DFT results

Within DFT-HSE06, interstitial Ta in α-Al2O3 in R-3c (charge 0, spin 1/2, about C1 symmetry, nucleus: Ta with 6 O at 2.16 to 2.22 Å and 2 Al at 2.31 Å, part of the defect and with the most spin) (remark: transition-metal guests' couplings missed their lab check; the orbital term is left out, and may be large; the isotropic part lacks core polarization; in a test radical the isotropic part was over 25% off the all-electron value) is found to have an A_dip(¹⁸¹Ta) (A∥ = A_iso + 2A_dip) of 37.3 MHz.
Within r2SCAN on HSE06 geometries, a Ta-for-Hf substitution neighboring a native O interstitial in HfZrO4 in Pc (polar orthorhombic phase, Hf and Zr in alternate (001) planes, charge -2, spin 1/2, about C1 symmetry, nucleus: Ta with 8 O at 2.00 to 2.65 Å, part of the defect and with the most spin) (remark: transition-metal guests' couplings missed their lab check; the orbital term is left out, and may be large; the isotropic part lacks core polarization; in a test radical the isotropic part was over 25% off the all-electron value) is found to have an A_dip(¹⁸¹Ta) (A∥ = A_iso + 2A_dip) of 45.6 MHz.